{"formula": "tetragonal MgZrPt2Sb2", "sg": "#115", "xc": "hybrid DFT (HSE06)", "calculated direct gap E_g^dir [eV]": 0.44}
{"formula": "cubic Cs2InSbCl6", "sg": "#225", "xc": "r2SCAN with spin-orbit coupling", "spin splitting at the top of the valence band with the r2SCAN meta-GGA [meV]": 0.000, "α_R (VBM, r2SCAN) [eV Å]": 0.00, "r²SCAN spin-splitting energy ΔE at the CBM [meV]": 0.000, "Rashba parameter at the conduction band minimum (r2SCAN) [eV Å]": 0.00, "valley splitting at the valence band maximum (r2SCAN) [meV]": 0.000}
{"formula": "rhombohedral MgV(OH)6", "sg": "#146", "xc": "r2SCAN+U+rVV10", "magnetization M [μB per atom]": 0.1}
{"formula": "triclinic Na2Ho3F11", "sg": "#1", "xc": "DFT (PBEsol)", "enthalpy of formation [eV/atom]": -3.8}
{"formula": "KTlPb2S3", "sg": "C2/m", "xc": "r2SCAN+rVV10", "enthalpy of formation [eV/atom]": -0.8}
{"formula": "NaInSe2", "sg": "R-3m", "xc": "r2SCAN+rVV10", "calculated direct gap E_g^dir [eV]": 1.73}
{"formula": "hexagonal Li3Mn3SiAs2", "sg": "#189", "xc": "DFT (r2SCAN)", "calculated band gap [eV]": 0.0}
{"formula": "triclinic Na6Fe4O9", "sg": "#2", "xc": "DFT (r2SCAN)", "theoretical density [g/cm^3]": 3.37, "signed distance to the hull of all other phases (positive above) [meV per atom]": 27, "cohesive energy of the solid [eV/atom]": 4.39}
{"formula": "cubic BeFe2O4", "sg": "#227", "xc": "PBE+U", "largest atomic magnetic moment [μ_B]": 3.89, "μ_0M_s [T]": 0.00, "ferromagnetic stabilization energy relative to the lowest competing magnetic order [meV per magnetic atom]": -22}
{"formula": "LiAgIn2Se4", "sg": "I-4", "xc": "r2SCAN+rVV10", "average volume per atom [Å³ per atom]": 27}
{"formula": "tetragonal CuNi2O3", "sg": "#139", "xc": "DFT (r2SCAN)", "enthalpy of formation [eV/atom]": -1.0}
{"formula": "cubic LiPtAl2", "sg": "#225", "case": "compare: elements", "xc": "BEEF-vdW", "DFT formation energy E_form (BEEF-vdW) [eV/atom]": -0.782, "σ(ΔE_f) over the BEEF-vdW ensemble [eV/atom]": 0.134}
{"formula": "wurtzite CoO", "sg": "P63mc", "xc": "DFT (r2SCAN)", "enthalpy of formation [eV/atom]": -1.1, "expt.": "CoO (Fm-3m): formation enthalpy -56.9 kcal/mol (298 K)"}
{"formula": "monoclinic SrB2O4", "sg": "#15", "xc": "DFT (r2SCAN)", "magnetization M [μB per atom]": 0.0}
{"formula": "ZrMnAs", "sg": "Pnma", "xc": "DFT (r2SCAN)", "enthalpy of formation [eV/atom]": -0.9}
{"formula": "orthorhombic Ba2OI2", "sg": "#72", "xc": "DFT (PBE)", "enthalpy of formation [eV/atom]": -2.2}
{"formula": "monoclinic RhGe3AsP2", "sg": "#8", "xc": "hybrid DFT (HSE06)", "calculated direct gap E_g^dir [eV]": 1.24}
{"formula": "SnSiTe3", "sg": "P-31m", "xc": "r2SCAN+rVV10", "magnetization M [μB per atom]": 0.0}
{"formula": "tetragonal Co2Pt8Be", "sg": "#123", "xc": "DFT (r2SCAN)", "average volume per atom [Å³ per atom]": 14}
{"formula": "tetragonal CsRbH2", "sg": "#123", "case": "start: HSE06", "xc": "G0W0@HSE06", "smallest direct quasiparticle gap from G0W0 on top of HSE06 [eV]": 4.79, "smallest vertical gap relative to the band gap E_g, both from HSE06-based G₀W₀ [eV]": 0.00}
{"formula": "triclinic NbW7O24", "sg": "#1", "xc": "DFT (r2SCAN)", "remark": "the magnetic order is undecided", "largest atomic magnetic moment [μ_B]": 0.10, "μ_0M_s [T]": 0.02, "absolute value of the spin polarization at E_F [%]": 56, "ferromagnetic stabilization energy relative to the lowest competing magnetic order [meV per magnetic atom]": 1}
{"formula": "cubic BaTcO3", "sg": "#221", "xc": "hybrid DFT (HSE06)", "calculated direct gap E_g^dir [eV]": 2.79, "theoretical density [g/cm^3]": 7.25, "signed distance to the hull of all other phases (positive above) [meV per atom]": 6}
{"formula": "hexagonal CePd3Ga2", "sg": "#191", "xc": "DFT (PBE)", "largest atomic magnetic moment [μ_B]": 1.01, "μ_0M_s [T]": 0.12, "absolute value of the spin polarization at E_F [%]": 76}
{"formula": "triclinic MgMo(OH)6", "sg": "#1", "xc": "r2SCAN+U+rVV10", "average volume per atom [Å³ per atom]": 8}
{"formula": "TlMnWCl6", "sg": "P-6", "xc": "r2SCAN+U", "largest atomic magnetic moment [μ_B]": 4.48, "μ_0M_s [T]": 0.00, "ferromagnetic stabilization energy relative to the lowest competing magnetic order [meV per magnetic atom]": -178}
{"formula": "monoclinic CoNiGe2", "sg": "#11", "xc": "DFT (r2SCAN)", "theoretical density [g/cm^3]": 8.32, "signed distance to the hull of all other phases (positive above) [meV per atom]": 8, "cohesive energy of the solid [eV/atom]": 4.46, "electronic DOS g(E_F) [per eV per atom]": 0.25}
{"formula": "rock-salt NaF", "sg": "Fm-3m", "xc": "DFT (r2SCAN)", "optical dielectric constant calculated with r2SCAN": 1.81, "expt.": "electronic permittivity 1.74 (rocksalt, long-wavelength electronic)"}
{"formula": "tetragonal EuGa2H8", "sg": "#82", "xc": "hybrid DFT (HSE06)", "calculated direct gap E_g^dir [eV]": 3.27, "theoretical density [g/cm^3]": 3.43}
{"formula": "Lu2TaO4(AsO4)", "sg": "I-4", "xc": "DFT (r2SCAN)", "enthalpy of formation [eV/atom]": -3.0}
{"formula": "orthorhombic Ba2BiCuSe4", "sg": "#38", "xc": "r2SCAN+rVV10", "theoretical density [g/cm^3]": 6.16, "cohesive energy of the solid [eV/atom]": 4.09}
{"formula": "Mn4FeCo2Pt", "sg": "P4/nmm", "xc": "DFT (r2SCAN)", "theoretical density [g/cm^3]": 9.28, "signed distance to the hull of all other phases (positive above) [meV per atom]": 51, "cohesive energy of the solid [eV/atom]": 4.39, "electronic DOS g(E_F) [per eV per atom]": 0.34}
{"formula": "orthorhombic KPbF3", "sg": "#36", "xc": "PBE0", "calculated band gap [eV]": 5.5}